Calculated properties

1. free-standing ZrO₂ slab (parent phase: tetragonal P42/nmc, orientation: (112), cation layers: 5), hkl relative to a 3.6 Å × 3.6 Å × 5.2 Å cell, unpassivated, symmetry enforced: HSE06 on r²SCAN+rVV10 geometries (remark: this method missed its lab check; keeps its phase only while its symmetry is held; the k-mesh can miss a band edge) ionisation energy (from the bulk band edge, mean of both faces) 7.20 eV
2. a free-standing (001) film of 6 cation layers cut from polar orthorhombic (Pca21) HfO2, polar axis c, at +3% biaxial strain, bare, faces named by its polarization as cut: r²SCAN+rVV10 (remark: not checked against measurements; the film left that phase as it relaxed, and what it became depends on the search; the k-mesh can miss a band edge) ionisation energy (polarization's positive face) 7.61 eV, ionisation energy (polarization's negative face) 7.61 eV, electron affinity (polarization's positive face) 3.46 eV, electron affinity (polarization's negative face) 3.47 eV, calculated band gap (counting any surface states) 4.15 eV
3. free-standing (110) slab of monoclinic (P21/c) Hf₀.₅Zr₀.₅O₂ with 10 cation layers, alternately stacked hafnium and zirconium planes, uncoated: one-shot HSE06 on r²SCAN+rVV10 orbitals and geometries (remark: not checked against measurements; the k-mesh can miss a band edge) ionisation energy (face with the higher vacuum level) 6.72 eV, ionisation energy (face with the lower vacuum level) 6.64 eV, electron affinity (face with the higher vacuum level) 1.52 eV, electron affinity (face with the lower vacuum level) 1.44 eV, calculated band gap (counting any surface states) 5.20 eV
4. free-standing rutile (P42/mnm) TiO₂(001) slab with 7 cation layers, no adsorbates: HSE06 on r²SCAN+rVV10 geometries (remark: not checked against measurements; the k-mesh can miss a band edge) ionisation energy (mean of both faces) 6.77 eV, electron affinity (mean of both faces) 3.42 eV, calculated band gap (counting any surface states) 3.35 eV
5. free-standing (11-20) film of 3 cation layers cut from hexagonal (P-3m1) La2O3, indices based on a 3.9 × 3.9 × 6.1 Å unit cell, bare surfaces: r²SCAN+rVV10 (remark: the same calculation in HSE06 missed its lab check; the k-mesh can miss a band edge) ionisation energy (from the bulk band edge, mean of both faces) 4.46 eV